Calculated properties

optB88-vdW predicts that monoclinic C<sub>2</sub>I<sub>4</sub>O<sub>2</sub>Pt<sub>2</sub> [C2/c] (-2.25% biaxial strain in the (001) plane, other dimensions held) has an electron effective mass m* of 1.61 m_0.